Calculated properties

| Formula | Symmetry | Method | Remark | Result |
|---|---|---|---|---|
| rhombohedral K$_4$CdCl$_6$ | #167 | r2SCAN+rVV10 | - | mean phonon frequency ⟨ω⟩ for K atoms 111 cm^-1; mean phonon frequency ⟨ω⟩ for Cd atoms 105 cm^-1; mean phonon frequency ⟨ω⟩ for Cl atoms 141 cm^-1 |
| half-Heusler ZrNiGe | - | r²SCAN | signs depend on the cell's orientation | r$_{41}$ 1.53 pm/V |